DFT results

With MACE-MPA-0 (machine-learned potential), we obtain for monoclinic Ni2GaS3 in Cc a formation energy per atom of -0.48 eV per atom.
With r2SCAN, we obtain for a sheet of rhombohedral titanium(IV) selenide in R-3m (1 layer) (remark: doubtful: it includes the strain energy of another functional's geometry) a formation energy per atom of -1.29 eV per atom.